[PET-OMat-S (machine-learned potential)] calcium lanthanum telluride (CaLa6Te8) (space group I4/mmm, No. 139), H_{i}^× defect, relative to the pure elements, supercell of 30 atoms: formation energy E_f = -0.01 eV
[LDA] S3SbSc4 (space group P63/mmc, No. 194), Sc_{Sb}^× defect, relative to the pure elements, supercell of 48 atoms (remark: doubtful: it includes the strain energy of another functional's geometry): formation energy E_f = 2.69 eV